First-principles data

At the r2SCAN level, a neutral vacancy on the Se sublattice in silicon monoselenide (SiSe) [Pmna] (μ_Se at the Se-rich limit) shows a defect formation energy of 2.08 eV.